DFT results

We ran RPBE on r²SCAN geometries on Si migration by the vacancy mechanism in OsAl (space group Pm-3m) (on Al's site, paired with a vacancy of Al) (remark: not checked against measurements; an upper bound; activation energies built on it missed their lab check) and found that its 3D migration barrier is 3.44 eV and its energy of the highest solute–vacancy exchange transition state above the lowest-energy solute–vacancy pair is 3.00 eV.
We ran RPBE on the niobium vacancy at the niobium/silicon-terminated (11-20) face of NbSi2 in the C40 structure (unreconstructed, termination with the lowest surface energy) (remark: the same calculation in r2SCAN missed its lab check on pure metals' adatoms; a lower path may exist; may not be converged with the cell's size; this ideal face wouldn't be stable in equilibrium) and found that its migration barrier along [001] is 3.47 eV, its diffusion activation energy parallel to [001], including the defect formation energy, for the stoichiometric crystal at 300 °C is 3.78 eV, its Em (⊥ [001]) is 2.08 eV and its diffusion activation energy Q = E_f + Em across [001], stoichiometric crystal at 300 °C is 2.39 eV.